| Crystal | Symmetry | System | Functional | Remark | Result |
|---|---|---|---|---|---|
| Cu3Au-type Pt3Sc | - | - | WC | - | calculated energy band gap 0.00 eV |
| TaVO5 | Cmcm | on the lattice of TaNbO5 | DFT (PBEsol) | - | calculated direct band gap 0.162 eV |
| zinc tin nitride | P3m1, trigonal | - | DFT (PBEsol) | - | volume 13.4 Å^3/atom |
| ZnPb2O3 | Immm, orthorhombic | - | DFT (PBEsol) | - | volume 15.3 Å^3/atom |
| Be2ZnCd3S6 | P1 | - | DFT (PBEsol) | - | mass per unit volume 4.297 g/cc; average distance from each atom to its closest neighbor 2.224 Å; lattice parameter a 6.616 Å; length of lattice vector b 6.621 Å; c-axis lattice parameter 6.657 Å; average distance from the S site to the atoms in its nearest-neighbour shell 2.333 Å |
| ordered ZnS0.5Te0.5 | P3m1, trigonal | - | PBE+D3(BJ) | - | hole eff. mass (directional harmonic avg.) 0.244 m0 |
| MoW2NbS8 | P3m1, trigonal | ε_biax = +1% in the (0001) plane | GFN1-xTB (tight binding) | - | near-Fermi-level density of states (DOS, window half-width ≈ 0.4 eV) 0.257 states/eV per atom; strain energy 2.205 meV/atom; average in-plane normal stress (+ tensile, − compressive) 1.949 GPa |
| ordered Ga0.5Al0.5As0.5Sb0.5 | Pmm2, orthorhombic | - | DFT (PBE) | without LO-TO splitting | highest Γ-point phonon frequency 334 cm-1 |